Simulation summary

ωB97M-V//PBE0-D3(BJ) run on gas-phase reaction Ir(hfac)3 → Ir(hfac)2 + hfac, hfac: hexafluoroacetylacetonato (remark: not checked against measurements) finished: BDE_298 = 336.3 kJ/mol, ΔG (298 K, 1 bar) = 263 kJ/mol, ΔG (500 K, 1 bar) = 212 kJ/mol, ΔG (700 K, 1 bar) = 161 kJ/mol
transition-state theory on ωB97M-V//r²SCAN+rVV10 run on GaAs(110), with one OH on each top Ga and one H on each top As, etch step *Ga + *OH + HF(g) + H2O(g) → *Ga-F + H2O(g) + H2O(g) (HF turning OH into H2O, with H2O as the proton's relay), 1.35 nm² cell (remark: not checked against measurements; the products lie above the transition state; the surface is metastable, as it has a lower form) finished: log10 of the surface reaction rate constant in s⁻¹ at 25 °C, from the adsorbed state = 9.7, log10 of the surface reaction rate constant in s⁻¹ at 250 °C, from the adsorbed state = 10.7, log10 of the surface reaction rate constant in s⁻¹ at 600 °C, from the adsorbed state = 11.2